Calculated properties

With r2SCAN meta-GGA, we obtain for Al₂VO₄ (space group P4₁22) a largest atomic magnetic moment of 2.04 μ_B, a saturation magnetization of 0.00 T and a FM stabilisation energy against the most favourable competing order of -313 meV per magnetic atom.
Calculations on LaSc₂₆Bi₁₃ (space group P4mm) with r²SCAN+rVV10 (remark: the magnetic order is undecided) yield a largest atomic magnetic moment of 0.74 μ_B, a saturation magnetization of 0.05 T, a modulus of the electron spin polarization P(EF) of 4 % and a FM stabilisation energy against the most favourable competing order of -1 meV per magnetic atom.
With r2SCAN meta-GGA, we obtain for Ti6Sn2O (space group P-3m1) (remark: the magnetic order is undecided) a largest atomic magnetic moment of 0.22 μ_B, a saturation magnetization of 0.00 T, a modulus of the electron spin polarization P(EF) of 0.00 % and a FM stabilisation energy against the most favourable competing order of -2 meV per magnetic atom.
Calculations on Ti3Zn (space group Pm-3m) with r2SCAN meta-GGA yield a largest atomic magnetic moment of 0.61 μ_B, a saturation magnetization of 0.00 T, a modulus of the electron spin polarization P(EF) of 0.00 % and a FM stabilisation energy against the most favourable competing order of -14 meV per magnetic atom.